DFT results

Crystal & Case & Functional & Remark & Relative enthalpy ΔH at 298 K (isolated reactants taken as zero) [kJ/mol] \\
\hline
reactant complex of the gas-phase reaction MoO2Br2 + Si(NH2)(OSiH3)3 → MoO2(NHSi(OSiH3)3)Br + HBr & singlet; second reactant: a molecular model of an amino group on oxide; surface modeled: silicon oxynitride & PW6B95-D3(BJ)//ωB97X-D3(BJ) & not checked against measurements & -88.8 \\
intermediate of the gas-phase ligand exchange Mo(CH2CHCH2)Cp(CO)2 + AlCl3 → MoCpCl(CO)2 + Al(CH2CHCH2)Cl2 & singlet spin state, old bonds retained alongside the new & PBE0-D3(BJ)//ωB97X-D3(BJ) & not checked against measurements & -38.6 \\
reactant complex of the gas-phase abstraction Ru(EtCp)(dmpd) + OH → Ru(CH3C(CH2)CHC(CH2)CH2)(EtCp) + H2O & doublet; dmpd: 2,4-dimethylpentadienyl & PBE0-D3(BJ)//ωB97X-D3(BJ) & not checked against measurements & -100.9 \\
initial complex formed between Ni(CO)$_{3}$ and CH$_{3}$CH$_{2}$I in the gas phase before the oxidative-addition step that yields Ni(C$_{2}$H$_{5}$)I(CO)$_{3}$ & multiplicity: singlet & r²SCAN-D4//ωB97X-D3(BJ) (ωB97X-V for some structures) & not checked against measurements & -59.0 \\
reactant complex (RC) for the ligand-exchange reaction Ga(CH$_{3}$)$_{3}$ + Al(CH$_{3}$)$_{2}$Cl → Ga(CH$_{3}$)$_{2}$Cl + Al(CH$_{3}$)$_{3}$ in the gas phase & multiplicity: singlet & ωB97M-V//ωB97X-D3(BJ) & not checked against measurements & -59.4 \\
reactant complex of the gas-phase ligand exchange Ru(Me-amd)2(CO)2 + SiH2Cl2 → Ru(Me-amd)Cl(CO)2 + SiH2ClN(C(CH3)(NCH3))(CH3) & singlet; Me-amd: N,N'-dimethylacetamidinate & ωB97M-V//ωB97X-D3(BJ) & not checked against measurements & -50.1 \\
the reactant complex of the gas-phase silylation ScCl3 + SiH4 → Sc(SiH3)Cl2 + HCl & singlet & PW6B95-D3(BJ)//ωB97X-D3(BJ) & not checked against measurements & -40.4 \\
the reactant complex of the gas-phase abstraction RuOF4 + H → RuOF3 + HF & doublet & ωB97M-V//ωB97X-D3(BJ) & not checked against measurements & 0.8 \\
exit-channel complex of the gas-phase GaF3 + AlCl3 → GaClF2 + AlCl2F ligand exchange & singlet & r²SCAN-D4//ωB97X-D3(BJ) & not checked against measurements & -245.1 \\
product complex of the gas-phase ligand exchange BCl3 + Al(N(CH3)2)3 → BCl2N(CH3)2 + Al(N(CH3)2)2Cl & multiplicity: singlet & r²SCAN-D4//ωB97X-D3(BJ) & not checked against measurements & -292.4 \\
reactant complex of the gas-phase protolysis Rh(acac)(cod) + HI → Rh(cod)I + Hacac & singlet; Hacac: acetylacetone (enol), acac: acetylacetonate, cod: 1,5-cyclooctadiene & ωB97M-V//ωB97X-D3(BJ) & not checked against measurements & -32.2 \\
PtH(CH$_{3}$)(CO)$_{2}$···BH$_{2}$CH$_{3}$ product complex formed by gas-phase ligand exchange between Pt(CH$_{3}$)$_{2}$(CO)$_{2}$ and BH$_{3}$ & multiplicity: singlet & PBE0-D3(BJ)//ωB97X-D3(BJ) & not checked against measurements & -115.9 \\
ligand-exchange intermediate for HfF$_{4}$(g) + TiCl$_{4}$(g) → HfClF$_{3}$(g) + TiCl$_{3}$F(g) & singlet spin state, old bonds retained alongside the new & PBE0-D3(BJ)//ωB97X-D3(BJ) & not checked against measurements & -38.7 \\
the reactant complex of the gas-phase ligand exchange Si(CH3)3(N(CH3)2) + AlCl3 → SiCl(CH3)2(N(CH3)2) + Al(CH3)Cl2 & singlet & PW6B95-D3(BJ)//ωB97X-D3(BJ) & not checked against measurements & -171.4 \\
product complex of the gas-phase reaction MoOF4 + Si(OH)3(Si(OH)3) → MoO(Si(OH)3)F3 + SiF(OH)3 & singlet; second reactant: a molecular model of an oxygen vacancy, which is an Si-Si bond; surface modeled: silica & PW6B95-D3(BJ)//ωB97X-D3(BJ) & not checked against measurements & -155.8 \\
the product complex of the gas-phase protolysis HfF4 + HI → HfF3I + HF & singlet & PW6B95-D3(BJ)//ωB97X-D3(BJ) & not checked against measurements & 0.6 \\